{"compound": "Cu4CoS4", "space_group": "I-42m", "method": "HSE06 hybrid DFT", "calculated E_g (direct) [eV]": 0.39}
{"compound": "Bi3ScS6", "space_group": "R-3", "method": "HSE06 hybrid DFT", "calculated E_g (direct) [eV]": 2.37, "calculated band-gap energy (incl. SOC) [eV]": 1.80, "calculated minimum direct band gap with spin-orbit coupling [eV]": 1.80}
{"compound": "Ag2Cl6LiMn", "space_group": "P1, triclinic", "method": "HSE06 hybrid DFT", "calculated E_g (direct) [eV]": 0.96}
{"compound": "1T-Li2MnO2", "method": "r2SCAN+U", "calculated E_g (direct) [eV]": 3.46}